{"formula": "Ag2PdSn", "sg": "Pm", "case": "-3% uniaxial strain along [001]", "xc": "DFT-PBEsol", "longest distance from Sn to its first shell of neighbours [Å]": 3.149, "mean transverse strain [%]": 1.128}
{"formula": "ordered Sn0.125Si0.875C", "sg": "Pm", "case": "(001) in-plane biaxial strain of -0.75%", "xc": "DFT-PBE", "longest distance from Sn to its first shell of neighbours [Å]": 2.132, "strain normal to the (001) plane [%]": 0.175}
{"formula": "ordered Sn0.25Si0.75", "sg": "Fmm2", "case": "+2% axial strain in the [001] direction", "xc": "DFT-PBEsol", "longest distance from Sn to its first shell of neighbours [Å]": 2.629, "mean transverse strain [%]": -0.629}
{"formula": "Sn4SiC3", "sg": "Pmm2", "case": "at 1.5 GPa", "xc": "rVV10", "longest distance from Sn to its first shell of neighbours [Å]": 3.010, "change in volume [%]": -2.531}
{"formula": "Cu2CdSnO4", "sg": "C2/m", "case": "(100) in-plane biaxial strain of -3.6%", "xc": "DFT-PBEsol", "longest distance from Sn to its first shell of neighbours [Å]": 2.102, "strain normal to the (100) plane [%]": 2.232}
{"formula": "ordered Ge0.75Sn0.25", "sg": "P21/m", "case": "(001) in-plane biaxial strain of +0.8%", "xc": "DFT-r2SCAN", "longest distance from Sn to its first shell of neighbours [Å]": 2.729, "strain normal to the (001) plane [%]": -0.415}
{"formula": "SnWO5", "sg": "Pmn21", "case": "at 6 GPa", "xc": "DFT-r2SCAN", "longest distance from Sn to its first shell of neighbours [Å]": 2.043, "change in volume [%]": -3.090}
{"formula": "ordered Sn0.5Ge0.5", "sg": "Imm2", "case": "(001) in-plane biaxial strain of -0.5%", "xc": "DFT-PBE", "longest distance from Sn to its first shell of neighbours [Å]": 2.861, "strain normal to the (001) plane [%]": 0.428}